With rVV10, we obtain for a (001)-oriented slab of PdGe (~10 Å thick, outermost Ge replaced by Si) (remark: doubtful) a mean density of states in a window of roughly ±0.2 eV centred on EF of 0.553 states/eV per atom.

Calculations on the (111) surface of Co (Fm-3m) (12.0 Å film) with PW91 yield a mean density of states in a window of roughly ±0.2 eV centred on EF of 0.919 states/eV per atom, a spin polarization near the Fermi level of -66.52 % and a maximum local spin moment of 1.727 μ_B.

With PBEsol, we obtain for a (111) slab of bcc Fe (4.1-Å-thick slab) a mean density of states in a window of roughly ±0.2 eV centred on EF of 0.968 states/eV per atom, a spin polarization near the Fermi level of -54.09 % and a maximum local spin moment of 3.086 μ_B.

With PBE+rVV10L, we obtain for Ti3MoCN (Imm2) a mean density of states in a window of roughly ±0.2 eV centred on EF of 0.485 states/eV per atom.

With PBEsol, we obtain for a (111)-oriented slab of NiAs₂ (thickness t ≈ 10 Å) (remark: doubtful) a mean density of states in a window of roughly ±0.2 eV centred on EF of 0.455 states/eV per atom.

Calculations on Ge2SiC (R3m) with rSCAN yield a mean density of states in a window of roughly ±0.2 eV centred on EF of 0.118 states/eV per atom.

Calculations on a (100) slab of Hf₅ZrN₆ (C2/m, no. 12) (14.5-Å-thick slab) with r2SCAN yield a mean density of states in a window of roughly ±0.2 eV centred on EF of 0.375 states/eV per atom.

Calculations on NbSSe (P63mc) with MS2 yield a mean density of states in a window of roughly ±0.2 eV centred on EF of 0.880 states/eV per atom.